Simulation summary

Formula, Case, Method, Remark, Result
"orthorhombic Pca2_1 ZrO2 doped with Sn on 6.25% of the cation sites, with uncompensated vacancies on 1.56% of the O sites", "mechanically free, single SQS configuration Zr30Sn2O63, uniform polarization flip, spacer layers turn polar and polar layers turn into spacers", r2SCAN+rVV10, -, "average anion displacement during polarization switching, measured against the cations 0.545 angstrom; path-averaged Z* per anion -1.97 e"
polar orthorhombic (Pca21) Hf0.5Zr0.5O2 with W on 12.5% of the cation sites and compensating vacancies on 6.25% of the cation sites, "stress-free, one quasi-random Zr14Hf12W4O64 cell", r2SCAN+rVV10, the polar phase is strongly distorted, "mean static relative permittivity at constant strain 26.2; long-axis (a) static dielectric constant, strain-clamped 23.0; static dielectric tensor component ε22 at constant strain 26.1; polar-axis (c) static dielectric constant, strain-clamped 29.6"
clean IrO2(110) slab, "etch step CH3Cl(g) → CH3 (on 1 Ir) + Cl (on 1 Ir) (CH3Cl breaking its C-Cl bond), simulation cell with a 1.20 nm² cross-section parallel to the surface", RPBE//r2SCAN+rVV10, not checked against measurements; its electronic state is in doubt, "intrinsic activation energy (relative to the adsorbed reactant) 1.15 eV; relative energy of the transition state, with the separated reactants as zero 0.57 eV; reverse activation barrier, Ea,rev 2.03 eV"
alpha-quartz SiO2, "V_{Si}-P_{Si} complex, 0 charge state, S = 1/2, symmetry close to C1", r2SCAN on HSE06 geometries, -, total net spin on oxygen atoms 0.99 electrons; total net spin on phosphorus atoms 0.00 electrons; total net spin on silicon atoms 0.01 electrons
aqueous reaction HF + H7F2N3Si3 (SMILES F[Si]1(F)N[SiH2]N[SiH2]N1) → SiF3(NHSiH2NHSiH2NH2), "pure water as a continuum only, non-dissociated solutes at 1 mol/L", DLPNO-CCSD(T)/CBS//B3LYP-D4 plus ωB97M-V/SMD solvation, checked against only a few measurements; the continuum hydrates HF too weakly, Gibbs free energy change for the reaction at 25 °C -40.2 kJ/mol
interface between two Si-terminated fluorite CoSi2(111) slabs with 27.8 interfacial O atoms per nm², "bottom layer named first, in-plane close-packed rows parallel, upper lead aligned with lower lead", DFT (r2SCAN), an idealized interface; a lower structure may exist, mean Bader charge of the interlayer's O atoms -1.68 e; minimum O–Si separation 1.60 angstrom; minimum O–Co separation 2.18 angstrom
HI on clean Co(0001), 1.19 intact molecules per nm², vdW-DF2, "the same calculation in r2SCAN+rVV10 missed its lab check; at best metastable, as a reacted form is lower in r2SCAN+rVV10", Ead (negative values indicate attraction to the surface) -0.25 eV
"free-standing HfO2 slab (parent phase: polar orthorhombic Pca21, orientation: (100), cation layers: 6)", "polar along c, each face carrying 1 NH3 per 25 Å² surface cell", one-shot HSE06 on r2SCAN+rVV10 orbitals and geometries, not checked against measurements; sensitive to the arrangement of H; the k-mesh can miss a band edge, ionization potential (IP) at the face with the higher vacuum level 6.63 eV; ionization potential (IP) at the face with the lower vacuum level 5.41 eV; depth of the conduction band minimum below the higher of the two surface vacuum levels 1.70 eV; electron affinity of the surface with the lower vacuum level 0.48 eV; theoretical E_gap (counting any surface states) 4.93 eV
elementary step CH3NCH2O* + O* → CH3NCHO* + OH* on Cu(111), -, harmonic transition-state theory on optB88-vdW//rev-vdW-DF2, the same calculation in rev-vdW-DF2 missed its lab check on barriers, "log₁₀(k1/s⁻¹), forward step, per site with θ = 1 for each adsorbed reactant, T = 200 °C 6.6; log₁₀(k1/s⁻¹), forward step, per site with θ = 1 for each adsorbed reactant, T = 300 °C 7.8; log₁₀(k1/s⁻¹), forward step, per site with θ = 1 for each adsorbed reactant, T = 400 °C 8.7; log10(k_rev/s⁻¹) at 300 °C, per site at unit coverages -5.2"
elementary step TaNF4* → TaF4* + N* over the nitrogen-terminated (10-11) facet of ε-phase TaN, -, optB88-vdW//rev-vdW-DF2, this method puts whole depositions too far uphill, ΔrE for separately adsorbed species 0.40 eV
atomic O adsorbed on bare GaP(110), coverage 0.80 per nm², HSE06-D3//r2SCAN+rVV10, the same calculation in r2SCAN+rVV10 missed its lab check; a bond of the surface opens, "Ead (negative values indicate attraction to the surface) -4.51 eV; adsorption energy per half O2 molecule consumed, free O2 as reference -1.79 eV"
isolated neutral Se–Lu atom pair, energetically lowest electronic state obtained, scalar-relativistic r2SCAN, -, E(HOMO) at a distance of 0.35 Å -5.69 eV; E(HOMO) at a distance of 0.4 Å -4.60 eV; E(HOMO) at a distance of 0.45 Å -4.18 eV; E(HOMO) at a distance of 0.5 Å -4.20 eV; E(HOMO) at a distance of 0.6 Å -5.32 eV; E(HOMO) at a distance of 0.7 Å -4.37 eV